Computed values

Q: What does DFT-r2SCAN give for intermetallic Co2Ni6Rh in C2/m, monoclinic?
A: The log moment slope with log volume is 0.54 and the hydrostatic bulk modulus is 221 GPa.

Q: What does r²SCAN+rVV10 give for iron niobium sulfide (FeNbS5) in P21/m, monoclinic?
A: The log moment slope with log volume is -0.02 and the hydrostatic bulk modulus is 30.1 GPa.

Q: What does DFT-r2SCAN give for hafnium zirconium iron germanide (HfZrFeGe2) in C2/m, monoclinic?
A: The log moment slope with log volume is 1.52 and the hydrostatic bulk modulus is 140 GPa.

Q: What does DFT-r2SCAN give for intermetallic Fe2Pd6Cu in Fmmm, orthorhombic?
A: The log moment slope with log volume is 0.15 and the hydrostatic bulk modulus is 175 GPa.